PET-OMat-S+D3(BJ) (machine-learned potential) run on Li2NbAsO6 (space group #146), -1.5% uniaxial strain along [0001] finished: mean atomic volume = 10 Å³ per atom
PBEsol run on Pb3SSeTe (space group #156) finished: mean atomic volume = 29 Å³ per atom
HSE03 run on BiInSb2S6 (space group #160), at 2 GPa finished: calculated direct gap Eg,dir = 0.637 eV
GFN1-xTB (tight binding) run on ZrSi4GeN8 (space group I-4), +1.6% biaxial strain in the (001) plane finished: me* = 1.10 mₑ
r2SCAN run on Sn3Si4C5Ge2 (space group #8) finished: cell length a = 13.30 angstrom, lattice parameter b = 3.178 angstrom, lattice constant c = 10.05 angstrom, theoretical density = 5.272 g/cc, avg. NN distance rNN = 2.039 angstrom, angle β between the conventional lattice vectors a and c = 92.05 deg
r2SCAN run on BaPbRu2O6 (space group #44) finished: magnetic moment = 0.4 μ_B/atom
GFN1-xTB (tight binding) run on ordered Sn0.25Si0.75 (space group #42), -1.5% biaxial strain in the (010) plane finished: mean atomic volume = 25 Å³ per atom
PBE run on Ga5AlPAs5 (space group #156) finished: cell length a = 4.021 angstrom, lattice constant c = 19.88 angstrom, theoretical density = 4.660 g/cc, avg. NN distance rNN = 2.458 angstrom, min. As–1NN distance = 2.467 angstrom, maximum first-shell As–neighbour separation r_max = 2.499 angstrom